{"formula": "tetragonal Ca4BiS2I", "sg": "I4/mmm", "xc": "TPSSh", "volume [Å³/atom]": 29}
{"formula": "BaCaSnBi", "sg": "Pmmm", "xc": "DFT-PBEsol", "lowest optical phonon at the zone centre (negative if imaginary) [cm⁻¹]": 49.59}
{"formula": "β-V2N", "sg": "P-31m", "xc": "N12", "density of states within about 0.4 eV of the Fermi level [states/eV per atom]": 0.644}
{"formula": "rhombohedral ScGaZnO4", "sg": "R3m", "case": "(0001) biaxial strain, ε∥ = +1.5%, ε⊥ = 0", "xc": "DFT (LDA)", "calculated smallest direct gap [eV]": 2.345}
{"formula": "monoclinic La3YLu2Se3S3", "sg": "Cm", "xc": "DFT (LDA)", "remark": "doubtful: it includes the strain energy of another functional's geometry", "formation energy [eV/atom]": -2.1}
{"formula": "tetragonal CaAuHg3", "sg": "I4mm", "xc": "DFT-HSE06", "formation energy [eV/atom]": -0.3}
{"formula": "monoclinic CaMn2Sb2", "sg": "P21/m", "xc": "DFT-HSE06", "magnetic moment [μB/atom]": 2.0}
{"formula": "A15 V3As", "sg": "Pm-3n", "xc": "BEEF-vdW", "volume [Å³/atom]": 13}
{"formula": "MoWAu10", "sg": "C2/m", "xc": "DFT-HSE06", "formation energy [eV/atom]": 0.3}
{"formula": "trigonal InPbO3", "sg": "P-31m", "xc": "DFT-PBEsol", "bulk modulus [GPa]": 61}
{"formula": "tetragonal Hf2PdAg3", "sg": "P4mm", "xc": "DFT-PBEsol", "volume [Å³/atom]": 18}
{"formula": "Li2GeF6", "sg": "P-31m", "xc": "SevenNet-l3i5 (machine-learned potential)", "formation energy [eV/atom]": -2.8}
{"formula": "tetragonal BaPdAlSi2", "sg": "I-4m2", "xc": "DFT-r2SCAN", "volume [Å³/atom]": 20}
{"formula": "Si2Ge3C", "sg": "Imm2", "case": "+0.5% biaxial strain in the (001) plane", "xc": "DFT-HSE06", "remark": "without LO-TO splitting", "highest zone-center phonon [cm-1]": 667}
{"formula": "SrLaPd6Au4", "sg": "Immm", "xc": "DFT-PBEsol", "remark": "doubtful: the average over energy may be far from the value at the Fermi level itself, and can even change the other way", "density of states within about 0.4 eV of the Fermi level [states/eV per atom]": 0.498}
{"formula": "hexagonal TiSn", "sg": "P6/mmm", "xc": "TPSS", "density of states within about 0.2 eV of the Fermi level [states/eV per atom]": 0.946, "spin polarisation near the Fermi level [%]": -17.86, "largest spin moment on one atom [μB]": 0.385}